Computed values

Within r²SCAN+rVV10, K3NpSn2Se6 [#12] is found to have a closest Np–Se contact distance of 2.83 angstrom, a closest Sn–Se contact distance of 2.93 angstrom and a closest K–Se contact distance of 3.26 angstrom.

BaNi2SbAs [#129] was studied in r²SCAN, where its closest Ni–As contact distance equals 2.44 angstrom, its closest Ni–Sb contact distance equals 2.57 angstrom and its closest Ba–As contact distance equals 3.32 angstrom.

Within r²SCAN, Pd5AuAs2 [#71] is found to have a closest Pd–As contact distance of 2.46 angstrom and a closest Pd–Au contact distance of 2.85 angstrom.

Within r²SCAN, Nb2Ir2InSb [I-42d] is found to have a closest Ir–Sb contact distance of 2.65 angstrom, a closest Nb–Ir contact distance of 2.68 angstrom and a closest Ir–In contact distance of 2.72 angstrom.

ThOs2Si2 [#139] was studied in r²SCAN, where its closest Os–Si contact distance equals 2.40 angstrom and its closest Th–Os contact distance equals 3.23 angstrom.

La2Au3Zn6 [#189] was studied in r²SCAN, where its shortest Zn–Zn distance equals 2.51 angstrom, its closest Au–Zn contact distance equals 2.65 angstrom and its closest La–Au contact distance equals 3.20 angstrom.

La4As3S [#65] was studied in r²SCAN+rVV10, where its closest La–As contact distance equals 3.05 angstrom and its closest La–S contact distance equals 3.05 angstrom.

Within r²SCAN+rVV10, RbLiPbBr4 [#11] is found to have a closest Li–Br contact distance of 2.43 angstrom, a closest Pb–Br contact distance of 3.00 angstrom and a closest Rb–Br contact distance of 3.29 angstrom.

Sr3MgV2O9 [#164] was studied in r²SCAN, where its closest V–O contact distance equals 1.78 angstrom, its closest Mg–O contact distance equals 2.03 angstrom and its closest Sr–O contact distance equals 2.66 angstrom.

Within r²SCAN, SrAg2SiSe2S2 [#5] is found to have a closest Si–S contact distance of 2.13 angstrom, a closest Si–Se contact distance of 2.29 angstrom, a closest Ag–S contact distance of 2.54 angstrom, a closest Ag–Se contact distance of 2.57 angstrom and a closest Sr–S contact distance of 3.15 angstrom.

PdIn3 [Cmcm] was studied in r²SCAN, where its closest Pd–In contact distance equals 2.78 angstrom.

Y3PdZn3Ge2 [#189] was studied in r²SCAN, where its closest Pd–Zn contact distance equals 2.67 angstrom, its closest Zn–Ge contact distance equals 2.72 angstrom and its closest Y–Pd contact distance equals 2.88 angstrom.

Within r²SCAN, Cu3Zn2Ga [#65] is found to have a closest Cu–Zn contact distance of 2.53 angstrom and a closest Cu–Ga contact distance of 2.54 angstrom.

Within r²SCAN, SnTeO4 [#30] is found to have a closest Te–O contact distance of 1.95 angstrom and a closest Sn–O contact distance of 2.02 angstrom.

TaPd5 [#12] was studied in r²SCAN, where its shortest Pd–Pd distance equals 2.74 angstrom and its closest Ta–Pd contact distance equals 2.75 angstrom.

Within r²SCAN, LaRhPtSn2 [#129] is found to have a closest Rh–Sn contact distance of 2.63 angstrom, a closest Pt–Sn contact distance of 2.64 angstrom and a closest La–Pt contact distance of 3.45 angstrom.

Within r²SCAN, La3Ir4Ga2 [#12] is found to have a closest Ir–Ga contact distance of 2.53 angstrom and a closest La–Ir contact distance of 2.91 angstrom.

Within r²SCAN, Ba8Au2Si [#8] is found to have a closest Ba–Au contact distance of 3.25 angstrom and a closest Ba–Si contact distance of 3.31 angstrom.

Within r²SCAN, Fe3Pd4Pt [#51] is found to have a closest Fe–Pd contact distance of 2.67 angstrom, a closest Fe–Pt contact distance of 2.67 angstrom, a shortest Pd–Pd distance of 2.67 angstrom and a shortest Fe–Fe distance of 2.69 angstrom.

Within r²SCAN+rVV10, Ba4NBr3 [Pmn21] is found to have a closest Ba–N contact distance of 2.48 angstrom and a closest Ba–Br contact distance of 3.30 angstrom.

CuAuSe3S [#11] was studied in r²SCAN, where its closest Cu–S contact distance equals 2.27 angstrom, its closest Se–S contact distance equals 2.28 angstrom, its closest Cu–Se contact distance equals 2.44 angstrom and its closest Au–Se contact distance equals 2.49 angstrom.

Y2PtCu [P21/m] was studied in r²SCAN, where its closest Pt–Cu contact distance equals 2.74 angstrom and its closest Y–Cu contact distance equals 2.91 angstrom.

Na2GaF5 [#63] was studied in r²SCAN, where its closest Ga–F contact distance equals 1.84 angstrom and its closest Na–F contact distance equals 2.20 angstrom.

Within r²SCAN, Ga2Al2Sn [#139] is found to have a shortest Ga–Ga distance of 2.44 angstrom, a closest Ga–Al contact distance of 2.62 angstrom and a closest Ga–Sn contact distance of 3.24 angstrom.

Within r²SCAN, Sr3GaAlSi2 [#44] is found to have a closest Ga–Al contact distance of 2.49 angstrom, a closest Ga–Si contact distance of 2.50 angstrom, a closest Al–Si contact distance of 2.51 angstrom, a closest Sr–Ga contact distance of 3.29 angstrom and a closest Sr–Si contact distance of 3.30 angstrom.

C12H12FeN10O2 [#14] was studied in r²SCAN+rVV10, where its closest O–H contact distance equals 0.99 angstrom, its closest C–H contact distance equals 1.08 angstrom, its shortest N–N distance equals 1.31 angstrom, its closest C–N contact distance equals 1.33 angstrom and its closest Fe–N contact distance equals 1.94 angstrom.

Within r²SCAN, Pd6AgBi2 [#12] is found to have a shortest Pd–Pd distance of 2.74 angstrom, a closest Pd–Bi contact distance of 2.76 angstrom and a closest Pd–Ag contact distance of 2.81 angstrom.

La2IrZn3Ga4 [#115] was studied in r²SCAN, where its closest Zn–Ga contact distance equals 2.51 angstrom, its closest Ir–Ga contact distance equals 2.53 angstrom and its closest La–Ga contact distance equals 3.27 angstrom.

YAg2Al [#225] was studied in r²SCAN, where its closest Ag–Al contact distance equals 2.94 angstrom and its closest Y–Ag contact distance equals 2.94 angstrom.

Within r²SCAN, Sr2Ru3B5 [#5] is found to have a shortest B–B distance of 1.66 angstrom, a closest Ru–B contact distance of 1.95 angstrom and a closest Sr–B contact distance of 2.77 angstrom.

SrMn6O11 [#36] was studied in r²SCAN+U, where its closest Mn–O contact distance equals 1.88 angstrom and its closest Sr–O contact distance equals 2.68 angstrom.

Y2Co12As7 [#174] was studied in r²SCAN, where its closest Co–As contact distance equals 2.23 angstrom and its closest Y–As contact distance equals 2.92 angstrom.